DFT results

| formula | system | functional | remark | isotropic ²⁷Al hyperfine coupling a [MHz] | axial ²⁷Al hyperfine coupling b (A∥ = a + 2b) [MHz] |
|---|---|---|---|---|---|
| corundum (alumina) | Al-site Ta, charge 0, spin 1, about C3 symmetry, nucleus: Al with 6 O at 1.84 to 1.98 Å, 3.57 Å from the atom with the most spin, mean of 3 alike | DD-PBE0 on HSE06 geometries | the isotropic part lacks core polarization | 9.66 | 0.73 |
| aluminum nitride | N vacancy neighboring Al-site Hf, charge -1, spin 1/2, about C1 symmetry, nucleus: Al with 3 N at 1.92 to 1.95 Å, 2.76 Å from the atom with the most spin | r²SCAN on HSE06 geometries | the isotropic part lacks core polarization | -54.5 | 3.20 |